Calculated properties

crystal & space group & theory & result \\
\hline
Ag$_2$WTe$_4$ & I-42m, no. 121 & r2SCAN+rVV10 & calculated minimum vertical gap between the valence and conduction bands 0.85 eV \\
KSn2Sb2 & R-3m & r²SCAN & cell volume per atom 34.0 Å3/atom \\